DFT results

Hf0.5Zr0.5O2:Ga (Pca2₁, 12.5% cation-site substitution, 3.12% of O sites vacant for charge balance), fully relaxed, single Hf14Zr14Ga4O62 SQS
functional: r2SCAN+rVV10
remark: not checked against measurements
Hill-averaged bulk modulus: 192 GPa
arithmetic mean of the Voigt and Reuss shear moduli: 86 GPa

m-phase HfO2 (P21/c) with a titanium content of 18.8% of all cations, fully relaxed, single Hf26Ti6O64 SQS
functional: r2SCAN+rVV10
remark: not checked against measurements
Hill-averaged bulk modulus: 182 GPa
arithmetic mean of the Voigt and Reuss shear moduli: 97 GPa